Calculations on titanium at an interstitial site in ordered Mg0.25Zn0.75Se (space group P-43m, cubic) (ordered alloy) with DD-RSH-CAM yield a shortest Ti–Se bond length, q = +3 of 2.46 angstrom, a shortest Ti–Se bond length, q = +2 of 2.73 angstrom and a shortest Ti–Zn bond length, q = +1 of 2.70 angstrom.